crystal; symmetry; system; theory; remark; result
Co4Pd3Ni3; Cm; Cu substituting for Ni (next to 5 Co, 4 Ni and 3 Pd), 1 in 9; DFT-r2SCAN; -; "a-axis length 15.93 angstrom; length of lattice vector b 2.607 angstrom; cell parameter along the c axis 6.084 angstrom; average nearest-neighbor distance at the 12-coordinate dopant site 2.596 angstrom; relative change in mean atomic volume 0.368 %"
YCo2B2C; I4/mmm; -; DFT-HSE06; -; computed band gap E_g 0.00 eV
HfZrAl₄ intermetallic; F-43m; Va_Hf⁰ defect, 24-atom supercell, referenced to the pure elements; MACE-MPA-0 (machine-learned potential); -; formation enthalpy 2.57 eV
beryllium zinc mercury telluride (BeZn₂Hg₂Te₅); Pm; -; revTPSS; -; electron effective mass m* 0.06 m0
manganese zinc gallium carbide (Mn₄ZnGaC₂); P-6m2; (11-20) face, 5.7 Å thick; BEEF-vdW; -; "average DOS within approximately ±0.2 eV of the Fermi level 0.505 states/eV per atom; spin polarization near the Fermi level -6.25 %; maximum atom-resolved spin moment 2.719 μ_B"
HfTiCu; P4/nmm; (100) surface, 7.6 Å film; v2-sregTM; -; average DOS within approximately ±0.2 eV of the Fermi level 1.087 states/eV per atom
calcium rhodium silver nitride (Ca₂RhAgN); P4/mmm; Va_Ag⁰ defect, supercell of 30 atoms; DFT-r2SCAN; -; average DOS within approximately ±0.4 eV of the Fermi level 0.378 states/eV per atom
SnGe6SeS4Te2; Imm2; -; DFT-HSE06; doubtful: it includes the strain energy of another functional's geometry; ΔE_mix vs. Imm2 SnGe₆Se₅Te₂ and Imm2 SnGe₆S₅Te₂ 6.964 meV atom⁻¹
samarium gold silicide (SmAu₂Si₂); I4/mmm; -; DFT-r2SCAN; -; "average DOS within approximately ±0.4 eV of the Fermi level 0.868 states/eV per atom; spin polarization near the Fermi level 68.21 %; maximum atom-resolved spin moment 5.316 μ_B"
lanthanum palladium fluoride (LaPd₂F₈); C2/m; Ag_Pd defect, 1/6 substitution; DFT-PBEsol; -; ΔE_sub 0.73 eV
CrSeBr; P3m1; isolated sheet, N = 2 layers; rMS-RPBEl; doubtful; ionization potential 5.18 eV
yttrium gallium telluride (Y₆GaTe₅); C2/m; -; DFT-PBEsol; -; lowest zone-center optical phonon frequency (negative if imaginary) 53.30 cm⁻¹